{"compound": "cubic trinickel silicide (Ni3Si)", "space_group": "Pm-3m, No. 221", "system": "point defect Bi_Ni, Δμi ≤ 0 and vacancy E_f ≥ 0 as the only bounds on the rich limits, no limits from other compounds", "method": "r2SCAN", "remark": "not checked against measurements", "solution energy (Ni-rich, Bi from bulk Bi) [eV]": 4.36, "solution energy (Si-rich, Bi from bulk Bi) [eV]": 3.78}
{"compound": "Zn-doped rock-salt CaO (1 Zn replacing Ca in 16 formula units)", "system": "sp. gr. I4mm, zero-stress lattice held fixed, one domain at 0 K, pseudocubic a, b, c from shortest to longest", "method": "r2SCAN+rVV10 with PBEsol's Born charges and ε∞", "remark": "this method missed its lab check; functionals give different space groups", "mean static permittivity": 28.4, "static permittivity along a": 24.6, "static permittivity along b": 24.6, "static permittivity along c": 36.0}
{"compound": "Ce-doped ZnO (P63mc, 2.78% of Zn sites substituted, 1.2×10²¹ cm⁻³)", "system": "periodic neutral dopants, r2SCAN lattice of the undoped material, dopant site symmetry m, SOC not included", "method": "r2SCAN", "remark": "not checked against measurements; another form is close in energy, and other methods may prefer it", "Fermi level above the conduction band edge (undoped host with as many electrons in rigid bands) [eV]": 1.216, "density of states at the Fermi level (undoped host with as many electrons in rigid bands) [per eV per cm³]": 2e+21}
{"compound": "4H-SiC", "space_group": "P63mc", "system": "Ir on Si's site, 4H polytype, charge -1, spin 1, on the hexagonal site of Si, about Cs symmetry, nucleus: Ir with 4 C at 2.01 to 2.08 Å, part of the defect and with the most spin", "method": "DD-PBE0 on HSE06 geometries", "remark": "the ground state is unsure", "net spin on the atom (in its Voronoi cell) [electrons]": 0.784}
{"compound": "In DB (neighbors: 2 As, 1 O) near the HfO2/InAs(001) interface (In-terminated InAs)", "system": "0.3 Å into the InAs from interface 1, the upper cation-terminated (001) face of InAs against HfO2, total charge 0, reaction: In• + HCl → In-Cl + H", "method": "r2SCAN+rVV10", "remark": "one path at one site in one model; not checked against measurements", "reaction energy from separated reactants to separated products [eV]": 0.76}
{"compound": "F/Cu(100) with 15.8 F atoms nm⁻² adsorbed on the originally clean surface", "system": "1.01 nm² surface cell", "method": "r2SCAN+rVV10", "remark": "a rebuilt layer, which a real surface needn't reach", "mean Bader charge before the modification (lifted surface Cu bonded to 4 F of the added atoms) [e]": -0.02, "mean Bader charge after the modification (lifted surface Cu bonded to 4 F of the added atoms) [e]": 1.36, "mean length of the intact back bonds to Cu before the modification (lifted surface Cu bonded to 4 F of the added atoms) [Å]": 2.518, "mean length of the intact back bonds to Cu after the modification (lifted surface Cu bonded to 4 F of the added atoms) [Å]": 3.040}
{"compound": "α-cristobalite SiO2(101) surface with a single-silanol density of 4.9 nm⁻²", "system": "reaction O-WCl4* + AlEt3 → O-WEtCl3* + AlEt2Cl (ligand swap with a co-reactant; following O-H* + WCl5 → O-WCl4* + HCl; the grafted W is bonded to one O and one OH of the surface), 1.63 nm² surface cell", "method": "rev-vdW-DF2//r2SCAN+rVV10", "remark": "not checked against measurements", "adsorption energy before reaction (negative if bound) [eV]": -1.14, "reaction energy (from the separated reactants to the separated products) [eV]": -0.75, "reaction energy (from the separated reactants to the separated products, at the best site found) [eV]": -0.82, "reaction energy (from the separated reactants to the adsorbed products, before desorption) [eV]": -1.79, "desorption energy of the gaseous product [eV]": 1.04}
{"compound": "bixbyite scandium sesquioxide", "system": "point defect Zr_Sc, charge -1, on the Sc site with 6 O at 2.08 to 2.16 Å, atom: Sc with 6 O at 2.06 to 2.36 Å, 3.4 Å from the defect", "method": "PBEsol ΔSCF on r2SCAN geometries", "remark": "such values missed their lab check, which had only other elements", "core-level Sc 2p binding-energy shift (relative to the same site in the perfect crystal) [eV]": -1.64, "core-level Sc 2p binding-energy shift (relative to the mean over Sc's sites in the perfect crystal) [eV]": -1.66}
{"compound": "polar orthorhombic Hf0.5Zr0.5O2 (space group Pca2_1) with 12.5% of the cations replaced by Sc and 6.25% by W", "system": "all stresses relaxed to zero, one SQS model Hf13Zr13Sc4W2O64, homogeneous (not domain-wall) switching with polar and spacer layers swapped", "method": "HSE06 on r2SCAN+rVV10 geometries", "remark": "not checked against measurements; may be too low, as this method's own top may lie elsewhere; another path to the same state is lower", "switching barrier [meV per formula unit]": 14.1}
{"compound": "antipolar orthorhombic (Pbca) HfO2 with Sr on 6.25% of the cation sites and Nb on 12.5% of the cation sites", "system": "stress-free, one quasi-random Hf26Nb4Sr2O64 cell", "method": "HSE06 on r2SCAN+rVV10 geometries", "remark": "not checked against measurements", "energy relative to the polar Pca21 phase [meV per formula unit]": -7.1}
{"compound": "aqueous cleavage of the Si-H bond of SiH2(NH2)-H (a cluster model of hydrogen-rich nitride or polysilazane) by HF", "system": "3 extra explicit H2O, [etchant] = 1 M, associative pathway", "method": "ωB97M-V/SMD//B3LYP-D4", "remark": "this method missed its lab check", "Gibbs energy of the product complex relative to the separated reactants (25 °C) [kJ/mol]": -127.3}
{"compound": "inward diffusion of O at the Al/Ni-terminated NiAl(110) surface", "system": "the most weakly bound atom of an adsorbed layer of 5.7 O atoms/nm² (4 per cell), with the others left on the surface, from its most stable site on the surface to that up to 2.15 Å deep", "method": "RPBE on rescaled rev-vdW-DF2 geometries", "remark": "not checked against measurements; metastable, as a structure with another adatom moved lies lower; the saddle leads to a state with another adatom moved", "overall barrier (without zero-point energy) [eV]": 1.90}
{"compound": "B4 zinc monoxide", "system": "Li_i–Cu_Zn complex, q = +1, S = 1/2, approximately C1 symmetry", "method": "HSE06", "net spin on all the Cu atoms [electrons]": 0.77, "net spin on all the Li atoms [electrons]": 0.00, "net spin on all the O atoms [electrons]": 0.22, "net spin on all the Zn atoms [electrons]": 0.01}
{"compound": "adsorbed Pb monomer on TiN(111) precovered with one monolayer of O in the positions of the next N atoms", "method": "r2SCAN+rVV10", "remark": "this method missed its lab check on metal adatoms; an idealized termination", "adsorption energy from the free atom (negative if bound) [eV]": -2.654}
{"compound": "B3-type AlN with cation-site occupancies of 25% Be and 25% Hf", "system": "σ = 0, single SQS configuration, Al24Be12Hf12N48", "method": "r2SCAN+rVV10", "volume per cation site [Å³]": 21.69}
{"compound": "H* + SiBr* → Si* + HBr* on W(110)", "method": "rev-vdW-DF2", "remark": "this method missed its lab check; only an estimate, as no saddle converged", "activation barrier from the separately adsorbed reactants [eV]": 2.24}